First-principles data

Task: estimate the ωB97X-D3(BJ) result for gaseous ZrCl3(NHtBu)⁻ (doublet, anion of: (tert-butylamido)trichlorozirconium).
Answer: Hirshfeld spin population on the tert-butylamido ligand 0.06